Compound  Symmetry  Method  Bulk modulus [GPa]
Ge2Sn7C  R3m  PET-OMat-S (machine-learned potential)  43
hexagonal Ti4AlSiN2  P-6m2  PET-MAD-S 1.6 (machine-learned potential)  154